{"compound": "MgO", "space_group": "Fm-3m", "system": "Sn on Mg's site, charge +1, spin 1/2, about Oh symmetry, nucleus: Mg with 6 O at 2.06 to 2.11 Å, 4.25 Å from the atom with the most spin, mean of 6 alike", "method": "PBEsol on HSE06 geometries", "remark": "this charge is never the stable one", "quadrupole coupling eQVzz/h of ²⁵Mg [MHz]": -1.02, "net spin on the atom (in its Voronoi cell) [electrons]": 0.009}
{"compound": "beta-Ga2O3", "system": "pair made of a Mg-for-Ga substitution and a Fe-for-Ga substitution, charge +1, spin 3/2, on the Ga site with 6 O at a mean 2.00 Å and the Ga site with 6 O at a mean 2.00 Å, about C1 symmetry, nucleus: Mg with 6 O at 1.97 to 2.20 Å, part of the defect, 3.08 Å from the atom with the most spin", "method": "PBEsol on HSE06 geometries", "remark": "the ground state is unsure; the sign means little, as η is near 1", "quadrupole coupling eQVzz/h of ²⁵Mg [MHz]": 7.68}